Calculated properties

Calculations on Gd3AlC in Pm-3m with DFT (r2SCAN) yield an E_form of -0.4 eV atom⁻¹.
Calculations on GeSiTe3 in P-31m with r2SCAN+D4 yield an E_form of -0.1 eV atom⁻¹.
With DFT (r2SCAN), we obtain for GaOsO4 in I4_1md an E_form of -1.5 eV atom⁻¹.
With DFT (r2SCAN), we obtain for Pd15TcSe32 in P1 (no spin) an E_form of -0.3 eV atom⁻¹.
With r2SCAN+U, we obtain for Nd8AlCr7O24 in P-1 an E_form of -3.2 eV atom⁻¹.
Calculations on Ga3SiCN3 in Pm with r2SCAN+rVV10 yield an E_form of -0.6 eV atom⁻¹.
With DFT (r2SCAN), we obtain for Ti2IrGa3 in P63/mmc (no spin) an E_form of -0.6 eV atom⁻¹.
Calculations on Ag2SnTe2S in Cmc2_1 with r2SCAN+rVV10 yield an E_form of -0.2 eV atom⁻¹.
Calculations on CuAuSn in F-43m with DFT (r2SCAN) yield an E_form of 0.0 eV atom⁻¹.
With DFT (r2SCAN), we obtain for K2Zn3S4 in Ibam an E_form of -1.1 eV atom⁻¹.
Calculations on BaAu3Si2 in C2/m with DFT (r2SCAN) yield an E_form of -0.5 eV atom⁻¹.
With r2SCAN+rVV10, we obtain for Zn3Te2S in Cc an E_form of -0.6 eV atom⁻¹.
With r2SCAN+rVV10, we obtain for ZnNb12Se16 in P-1 an E_form of -1.0 eV atom⁻¹.
Calculations on Ti4TlAlC2 in P-6m2 with DFT (r2SCAN) yield an E_form of -0.7 eV atom⁻¹.
Calculations on Tl3(CO3)F in P21 with r2SCAN+rVV10 yield an E_form of -1.4 eV atom⁻¹.
Calculations on Fe7Co24Pd in Pm-3m with DFT (r2SCAN) yield an E_form of 0.0 eV atom⁻¹.
With hybrid DFT (HSE06), we obtain for Mg2NF in I41/amd an E_form of -1.9 eV atom⁻¹.
Calculations on skippenite (Bi2TeSe2) in R-3m with r2SCAN+D4 yield an E_form of -0.3 eV atom⁻¹. When Bi2TeSe2 (R-3m) is measured, the formation enthalpy is -128 kJ/mol.
Calculations on Cu2PdTe6 in P-31m with r2SCAN+rVV10 yield an E_form of -0.1 eV atom⁻¹.
Calculations on monocalcium aluminate (CaAl2O4) in Cmcm with DFT (r2SCAN) yield an E_form of -3.2 eV atom⁻¹. When CaAl2O4 (amorphous) is measured, the formation enthalpy is -550 kcal/mol.
With DFT (r2SCAN), we obtain for Cu2SiTeS2 in Cmc21 an E_form of -0.4 eV atom⁻¹.
With DFT (r2SCAN), we obtain for ZrTaN3 in Pnma an E_form of -1.4 eV atom⁻¹.
With DFT (r2SCAN), we obtain for GdMg3Ni8 in R3m an E_form of -0.2 eV atom⁻¹.
Calculations on Tc2Fe3Al4 in P-3m1 with DFT (r2SCAN) yield an E_form of -0.2 eV atom⁻¹.
With r2SCAN+rVV10, we obtain for RbNa2P in Pmmn an E_form of -0.4 eV atom⁻¹.
With DFT (r2SCAN), we obtain for HfMoC2 in R3m an E_form of -0.5 eV atom⁻¹.
With DFT (r2SCAN), we obtain for Zr42Ru14O14N in P1 (no spin) an E_form of -1.4 eV atom⁻¹.
With DFT (PBEsol), we obtain for CaLaCo4As4 in P4/mmm an E_form of -0.7 eV atom⁻¹.
With r2SCAN+rVV10, we obtain for ScAl2B6 in P6/mmm an E_form of -0.4 eV atom⁻¹.
With DFT (r2SCAN), we obtain for Ni4CuZn3 in P4/mmm an E_form of -0.2 eV atom⁻¹.
Calculations on LaPdIn4 in Cmcm with r2SCAN+rVV10 yield an E_form of -0.6 eV atom⁻¹.
With DFT (r2SCAN), we obtain for Sm5Tl4 in I4/mmm an E_form of -0.4 eV atom⁻¹.